HISS+SOC gives a (100) slab of LaRhSn3 (I4mm, tetragonal) (9.5 Å slab) (remark: doubtful: it includes the strain energy of another functional's geometry) an E_surf of 0.87 J/m². DFT-PBEsol gives a (100) slab of Fr2NbSeBr5 (I4mm, tetragonal) (7.6 Å slab) an E_surf of 0.09 J/m². DFT-r2SCAN gives a (100) slab of Ti2Pt2In (P4/mbm, tetragonal) (11.0 Å slab) an E_surf of 2.04 J/m². DFT-PBEsol predicts that a (11-20) slab of ordered Cs0.8K0.2H (R-3m, rhombohedral) (8.6 Å slab) has an E_surf of 0.22 J/m². DFT-HSE06 gives a (101) slab of CaIr2Zn4 (I4/mmm, tetragonal) (4.1 Å slab) (remark: doubtful: it includes the strain energy of another functional's geometry) an E_surf of 1.29 J/m². DFT-r2SCAN predicts that a (111) slab of K2NiF6 (Fm-3m, cubic) (14.0 Å slab) has an E_surf of 0.16 J/m². HSE12 gives a (100) slab of UCu2Ge2 (I4/mmm, tetragonal) (4.0 Å slab) (remark: doubtful: it includes the strain energy of another functional's geometry) an E_surf of 1.54 J/m². DFT-PBEsol gives a (001) slab of MoAl (Fd-3m, cubic) (9.3 Å slab) an E_surf of 2.48 J/m². DFT-r2SCAN predicts that a (100) slab of Mg3Ru (I4/mmm, tetragonal) (6.1 Å slab) (remark: doubtful: the cell's symmetry or starting geometry may have kept it from a lower structure) has an E_surf of 1.14 J/m². HISS predicts that a (100) slab of LuPb2 (I4/mmm, tetragonal) (11.5 Å slab) (remark: doubtful: it includes the strain energy of another functional's geometry) has an E_surf of 0.72 J/m². DFT-r2SCAN predicts that the (11-20) surface of SrAu6Ge (R-3m) (13.7 Å film) has an E_surf of 0.80 J/m². DFT (LDA) gives a (111) slab of PdIn2 (Fm-3m, cubic) (14.7 Å slab) (remark: doubtful: it includes the strain energy of another functional's geometry) an E_surf of 0.94 J/m².